DFT results

Within r²SCAN+rVV10 with HSE06 band edges, monolayer phosphorene stacked on monolayer HfS<sub>3</sub> (remark: this method failed a lab check: barrier for holes) is found to have a hole barrier from the lower sheet into the upper of -1.196 eV.